Calculated properties

At the r²SCAN level, a Ga atom (neighbours O at 1.81, 1.92, 1.97 and 2.05 Å; H at 1.70 Å; nearest metal Ga at 3.01 Å; 1.7 Å from the defect) at an O vacancy holding one H (charge 0; as H on metal; the missing O was bonded to 3 Ga; nearest metals Ga at 1.9 Å, Ga at 2.2 Å, Ga at 2.3 Å, Ga at 3.0 Å and Ga at 3.5 Å) in amorphous Ga₂O₃ (remark: not checked against measurements; a learned potential made the glass; this method's Ga and In couplings were 30 to 70% too small in two measured radicals; the isotropic part lacks core polarization; this form is never the stable one in HSE06) shows an isotropic ⁶⁹Ga hyperfine coupling of 198 MHz, a principal ⁶⁹Ga hyperfine value (smallest in size) of 189 MHz, a principal ⁶⁹Ga hyperfine value (middle in size) of 190 MHz and a principal ⁶⁹Ga hyperfine value (largest in size) of 214 MHz.